Calculated properties

AlH3 (R-3c), interstitial H by r2SCAN, against HSE06's band edges → H_i acceptor level above the VBM 3.44 eV
RbGeI3 (P212121, No. 19), interstitial hydrogen by r2SCAN+rVV10, against HSE06's band edges → H_i acceptor level above the VBM 0.58 eV, depth of the defect's deepest level from the nearer band edge 0.58 eV
Ca4Bi2Se (I-42d, No. 122), interstitial hydrogen by a hydrogen-like model (on r2SCAN+rVV10's band mass) → H_i acceptor level above the VBM 0.01 eV, depth of the defect's deepest level from the nearer band edge 0.01 eV